First-principles data

Task: estimate the DFT (r2SCAN) result for NdS2 (P21/c).
Answer: vibrational Helmholtz free energy at 50 K 35 meV per atom, vibrational Helmholtz free energy at 100 K 32 meV per atom, vibrational Helmholtz free energy at 200 K 15 meV per atom, vibrational Helmholtz free energy at 298 K -12 meV per atom, vibrational Helmholtz free energy at 600 K -137 meV per atom and vibrational Helmholtz free energy at 1000 K -363 meV per atom

Q: What does DFT (r2SCAN) give for orthorhombic ordered Mg₀.₅Zn₀.₅S (No. 33)?
A: The elastic constant C11 is 105 GPa, the elastic constant C12 is 55.3 GPa, the elastic constant C13 is 44.2 GPa, the elastic constant C22 is 104 GPa, the elastic constant C23 is 46.2 GPa and the elastic constant C33 is 115 GPa.

Q: What does HSE06 + SOC give for electron carriers in monoclinic BaO₈P₂Ti (No. 12)?
A: The maximum PF/τ at 300 K is 17 ×10¹⁰ W/(m K² s), the maximum PF/τ at 600 K is 21 ×10¹⁰ W/(m K² s) and the maximum PF/τ at 900 K is 22 ×10¹⁰ W/(m K² s).

Q: What does DFT (r2SCAN) give for rhombohedral Ga₃O₇P (No. 160) (temp. 300 K)?
A: The lattice thermal conductivity along the a axis is 6.5 W m⁻¹ K⁻¹, the lattice thermal conductivity κl in the b direction is 6.5 W m⁻¹ K⁻¹ and the lattice thermal conductivity along [001] is 5.9 W m⁻¹ K⁻¹.

Q: What does r2SCAN+U give for orthorhombic francium nickel aluminum fluoride (FrNiAlF₆) (No. 74)?
A: The square root of the a-axis mean-square displacement of Fr at 298 K is 0.140 Å, the b-axis RMS displacement of Fr at 298 K is 0.128 Å, the √⟨u_c²⟩ of Fr at 298 K is 0.133 Å, the square root of the a-axis mean-square displacement of Ni at 298 K is 0.078 Å, the b-axis RMS displacement of Ni at 298 K is 0.075 Å and the √⟨u_c²⟩ of Ni at 298 K is 0.077 Å.

Task: estimate the DFT (r2SCAN) result for tetragonal BaGa₄O₁₂Sb₂ (No. 87) (temp. 600 K).
Answer: intragrain lattice thermal conductivity along a for a grain size of 100 nm 2.1 W m⁻¹ K⁻¹, intragranular κ_lat along the b axis (grain size 100 nm) 2.1 W m⁻¹ K⁻¹ and phonon thermal conductivity in the c direction inside one 100 nm grain 3.4 W m⁻¹ K⁻¹

Q: What does DFT (r2SCAN) give for half-Heusler BiPdSc?
A: The average electronic dielectric constant is 22.10.

Q: What does r2SCAN+U give for Mg2MnTeO6 (R3)?
A: The minimum Te–O interatomic distance is 1.92 Å, the minimum Mg–O interatomic distance is 2.02 Å and the minimum Mn–O interatomic distance is 2.09 Å.